{"compound": "bare (010) surface of NiSi (space group Pnma, b < a and b < c)", "system": "surface Ni atom (bonded to 5 Si, and to Cl and Ti of the adsorbate; 0.3 Å above the adsorbate-free surface's top heavy atom) beside reacted TiCl4 (split into Cl3Ti (on Ni and Si) and Cl (on Si)), adsorption density 0.89 nm⁻²", "method": "RPBE ΔSCF on r2SCAN+rVV10 geometries", "remark": "its lab check passed, but had no case like this; the thin slab distorts; the surface is metastable, as it has a lower form; other products may be lower", "core-level Ni 2p3/2 binding-energy shift (relative to the substrate's own line) [eV]": -0.92}